First-principles data

[PBEsol] Ga-substituted wurtzite Al0.75Sc0.25N (8.33% cation-site substitution), single-domain (0001) epitaxial film, -2% biaxial strain, alloy modeled by one Al32Sc12Ga4N48 SQS (remark: not checked against measurements): elastic constant C11 = 329 GPa, elastic constant C12 = 161 GPa, elastic constant C13 = 131 GPa, elastic constant C33 = 285 GPa, elastic constant C44 = 82 GPa
[r2SCAN] polar orthorhombic (Pca21) Hf0.5Zr0.5O2 with Al on 6.25% of the cation sites and compensating vacancies on 1.56% of the O sites, (001) thin film under 0% epitaxial strain, equal biaxial, one Hf15Zr15Al2O63 SQS supercell, single-domain, Cartesian 1 along the longest lattice vector of the polar cell, 3 along +P with fluorite as the zero of polarization (remark: not checked against measurements): elastic constant C11 = 308 GPa, elastic constant C22 = 387 GPa, elastic constant C33 = 398 GPa, elastic constant C23 = 132 GPa, elastic constant C13 = 92 GPa, elastic constant C12 = 121 GPa
[r2SCAN] wurtzite GaN with Y on 16.7% of the cation sites, (0001) film at +1% biaxial strain, one quasi-random Ga40Y8N48 cell, single domain (remark: not checked against measurements): elastic constant C11 = 275 GPa, elastic constant C12 = 120 GPa, elastic constant C13 = 106 GPa, elastic constant C33 = 267 GPa, elastic constant C44 = 81 GPa
[LDA] wurtzite Zn0.67Mg0.33O with uncompensated vacancies on 2.08% of the O sites, stress-free, one quasi-random Zn32Mg16O47 cell, single domain (remark: not checked against measurements): elastic constant C11 = 206 GPa, elastic constant C12 = 120 GPa, elastic constant C13 = 109 GPa, elastic constant C33 = 200 GPa, elastic constant C44 = 42 GPa
[LDA] polar o-HfO2 (Pca2_1) with a cation sublattice that is 6.25% W and 3.12% vacant, the vacancies compensating the W, cell and ions relaxed to zero stress, single Hf29W2O64 SQS cell, single-domain state, 1 along the long axis, 3 along P measured from the fluorite phase (remark: not checked against measurements): elastic constant C11 = 390 GPa, elastic constant C22 = 379 GPa, elastic constant C33 = 364 GPa, elastic constant C23 = 129 GPa, elastic constant C13 = 121 GPa, elastic constant C12 = 157 GPa
[LDA] polar orthorhombic (Pca21) Hf0.5Zr0.5O2 with Ge on 6.25% of the cation sites, (001) film at -3% biaxial strain, one quasi-random Hf15Zr15Ge2O64 cell, single domain, axis 1 the long one and 3 along the polarization as counted from fluorite (remark: not checked against measurements): elastic constant C11 = 470 GPa, elastic constant C22 = 387 GPa, elastic constant C33 = 398 GPa, elastic constant C23 = 162 GPa, elastic constant C13 = 149 GPa, elastic constant C12 = 222 GPa
[r2SCAN+rVV10] Cd-substituted wurtzite ZnO (25% cation-site substitution), single-domain (0001) epitaxial film, +3% biaxial strain, alloy modeled by one Zn36Cd12O48 SQS (remark: not checked against measurements): elastic constant C11 = 182 GPa, elastic constant C12 = 116 GPa, elastic constant C13 = 104 GPa, elastic constant C33 = 128 GPa, elastic constant C44 = 37 GPa
[r2SCAN] Ge-doped polar orthorhombic ZrO2 (Pca2₁) with Ge on 6.25% of cation sites, (111) thin film under +2% epitaxial strain, equal biaxial, one Zr30Ge2O64 SQS supercell, single-domain, Cartesian 1 along the longest lattice vector of the polar cell, 3 along +P with fluorite as the zero of polarization (remark: not checked against measurements; the polar phase is strongly distorted): elastic constant C11 = 198 GPa, elastic constant C22 = 344 GPa, elastic constant C33 = 357 GPa, elastic constant C23 = 116 GPa, elastic constant C13 = 46 GPa, elastic constant C12 = 72 GPa
[HSE06] charge-compensated Gd/Ti co-doped polar orthorhombic HfO2 (Pca2_1) with Gd on 12.5% and Ti on 6.25% of cation sites and vacancies on 3.12% of O sites, cell and ions relaxed to zero stress, single Hf26Gd4Ti2O62 SQS cell, single-domain state, 1 along the long axis, 3 along P measured from the fluorite phase (remark: not checked against measurements; the polar phase is strongly distorted): elastic constant C11 = 351 GPa, elastic constant C22 = 392 GPa, elastic constant C33 = 396 GPa, elastic constant C23 = 128 GPa, elastic constant C13 = 105 GPa, elastic constant C12 = 137 GPa
[HSE06] wurtzite ZnO alloyed with Na and Y at 4.17% and 4.17% of the cation sites, respectively, unstressed single-domain crystal, disorder represented by a single Zn44Na2Y2O48 quasirandom cell (remark: not checked against measurements): elastic constant C11 = 197 GPa, elastic constant C12 = 115 GPa, elastic constant C13 = 101 GPa, elastic constant C33 = 184 GPa, elastic constant C44 = 41 GPa
[PBEsol] wurtzite polymorph of BeO, stress-free, single domain (remark: not checked against measurements): elastic constant C11 = 437 GPa, elastic constant C12 = 125 GPa, elastic constant C13 = 89 GPa, elastic constant C33 = 475 GPa, elastic constant C44 = 138 GPa
[r2SCAN+rVV10] polar orthorhombic (Pca21) Hf0.5Zr0.5O2 with Y on 6.25% of the cation sites, Ti on 3.12% of the cation sites and compensating vacancies on 1.56% of the O sites, stress-free, one quasi-random Zr15Hf14Y2TiO63 cell, single domain, axis 1 the long one and 3 along the polarization as counted from fluorite (remark: not checked against measurements): elastic constant C11 = 369 GPa, elastic constant C22 = 388 GPa, elastic constant C33 = 387 GPa, elastic constant C23 = 131 GPa, elastic constant C13 = 116 GPa, elastic constant C12 = 148 GPa